Ga2Mn2V3 (R-3m) / r2SCAN (remark: metallic, and in good metals electrons carry most of the heat) / ratio of bulk modulus to shear modulus: 1.40 / longitudinal elastic wave velocity (v_l): 5.68 km/s / speed of sound (transverse waves): 3.43 km/s / average acoustic velocity: 3.80 km/s / T_D: 474 K / minimal lattice thermal conductivity (k_min): 1.2 W/(m·K)
TaSbO4 (Pnna) / r2SCAN / ratio of bulk modulus to shear modulus: 1.94 / longitudinal elastic wave velocity (v_l): 4.80 km/s / speed of sound (transverse waves): 2.65 km/s / average acoustic velocity: 2.95 km/s / T_D: 368 K / minimal lattice thermal conductivity (k_min): 0.98 W/(m·K)
BiAg5Ba2S6 (C2/m) / r2SCAN / ratio of bulk modulus to shear modulus: 2.67 / longitudinal elastic wave velocity (v_l): 3.72 km/s / speed of sound (transverse waves): 1.86 km/s / average acoustic velocity: 2.08 km/s / T_D: 216 K / minimal lattice thermal conductivity (k_min): 0.50 W/(m·K)
La3Ir2PdSn3 (P-62m) / r2SCAN (remark: metallic, and in good metals electrons carry most of the heat) / ratio of bulk modulus to shear modulus: 2.28 / longitudinal elastic wave velocity (v_l): 4.04 km/s / speed of sound (transverse waves): 2.13 km/s / average acoustic velocity: 2.38 km/s / T_D: 248 K / minimal lattice thermal conductivity (k_min): 0.57 W/(m·K)